First-principles data

- Sn3 cluster adsorbed on clean RuAl(110), unreacted with the surface: RPBE (remark: the same calculation in r2SCAN+rVV10 missed its lab check) heaped or upright minus flat-lying energy difference 1.57 eV
- Re_2 cluster on the clean distorted cubic TaN(100) surface, unreacted with the surface: DFT (PBEsol) (remark: the same calculation in r2SCAN+rVV10 missed its lab check; rests on an intact structure that is metastable against reacting with the surface; a soft, vacancy-free slab, unlike the real crystal) heaped or upright minus flat-lying energy difference 3.39 eV
- adsorbed Mg2 cluster on the basal plane of monolayer 1T-PtSe2, unreacted with the surface: HSE06+D3(BJ)//r²SCAN+rVV10 (remark: the same calculation in r2SCAN+rVV10 missed its lab check) heaped or upright minus flat-lying energy difference 0.52 eV
- a 2-atom Mg cluster on bare InP(110), unreacted with the surface: r²SCAN+rVV10 (remark: this method missed its lab check; the flat form isn't level) heaped or upright minus flat-lying energy difference 0.91 eV
- Bi6 cluster adsorbed on clean TaC(100), unreacted with the surface: DFT (PBEsol) (remark: the same calculation in r2SCAN+rVV10 missed its lab check) heaped or upright minus flat-lying energy difference -0.35 eV
- a 3-atom In cluster on hydroxylated monoclinic HfO2(-111), with 2.3 terminal OH and 2.3 bridging OH per nm², unreacted with the surface: r²SCAN+rVV10 (remark: this method missed its lab check) heaped or upright minus flat-lying energy difference 0.34 eV
- Sb_2/TiO2(110) (rutile, clean surface), unreacted with the surface: r²SCAN+rVV10 (remark: this method missed its lab check; depends on the slab's thickness) heaped or upright minus flat-lying energy difference 0.64 eV
- rhodium cluster (n = 4) on a bare monoclinic-phase WO3(001) substrate, unreacted with the surface: HSE06+D3(BJ)//r²SCAN+rVV10 (remark: the same calculation in r2SCAN+rVV10 missed its lab check; the program warned about an electronic state) heaped or upright minus flat-lying energy difference -0.34 eV
- cluster of 3 Bi atoms on pristine, unpassivated wurtzite ZnO(10-10), unreacted with the surface: rev-vdW-DF2 (remark: the same calculation in r2SCAN+rVV10 missed its lab check) heaped or upright minus flat-lying energy difference 0.94 eV
- 5-atom copper cluster adsorbed on the α-cristobalite SiO2(101) surface bearing 2.4 trimethylsiloxy and 2.4 OH groups per nm², unreacted with the surface: DFT (PBEsol) (remark: the same calculation in r2SCAN+rVV10 missed its lab check; may include a change of the surface itself; an atom lies within the surface; the flat form isn't level) heaped or upright minus flat-lying energy difference -0.68 eV
- 3-atom antimony cluster supported on clean CoSi2(111) with Si-Co-Si trilayer termination, unreacted with the surface: RPBE (remark: the same calculation in r2SCAN+rVV10 missed its lab check) heaped or upright minus flat-lying energy difference 1.94 eV
- 3-atom Sb cluster on TiN(111) capped by 1 ML NH occupying the N sites of the following layer, unreacted with the surface: DFT (PBEsol) (remark: the same calculation in r2SCAN+rVV10 missed its lab check; a lower flat form between the capping groups may have been missed; an idealized termination) heaped or upright minus flat-lying energy difference -0.11 eV